the reaction Ru(Me-amd)2(CO)2* → Ru(Me-amd)(CO)2* + Me-amd* on Ru(10-15) precovered with 10.6 B per nm² (1.69 nm² cell, Me-amd: N,N'-dimethylacetamidinate) was studied in r2SCAN+rVV10//rev-vdW-DF2 (remark: the same calculation in rev-vdW-DF2 missed its lab check on clean surfaces' barriers; the surface itself rearranges; the search may have missed a lower arrangement of the layer; only an estimate, as no saddle converged; it binds differently on the clean surface), where its ΔETS relative to the clean surface (gas-phase reference for both) equals 2.82 eV.